Computed values

methylated amorphous SiO2 (a model of SiOCH), with 2.8 Si-CH3 and 1.4 OH per nm², reaction O-H* + Si(nPr)Cl3 → O-Si(nPr)Cl2* + HCl (Si(nPr)Cl3 = trichloro(propyl)silane), 1.45 nm² cell, gas at 10 Pa
functional: transition-state theory on optB88-vdW//r2SCAN+rVV10
remark: not checked against measurements; one patch of a glass that a learned potential made; the slab may have a lower form
Arrhenius activation energy of the gaseous product's desorption step, 250 °C: 0.29 eV
250 °C desorption rate constant of the gaseous product, as log10(k/s⁻¹): 11.9